Calculated properties

crystal	functional	remark	valence offset (film less substrate) [eV]	conduction offset (film less substrate) [eV]
Fd-3m Lu2Ti2O7(110) on F-43m CdS(110)	r2SCAN+rVV10 with HSE06 band edges	-	-1.15	1.01
P-4m2 Ga2AsP(112) [zincblende (110)] on P-4m2 AlInP2(100) [zincblende (110)], fit 4	HSE06	not checked against measurements	0.42	0.00
cubic ZnS(110)/Mg₂Sn(110) stack	r2SCAN+rVV10 with HSE06 band edges	-	-1.70	1.67
cubic CuI(110)/GaSb(110) stack	HSE06	not checked against measurements	-0.72	1.17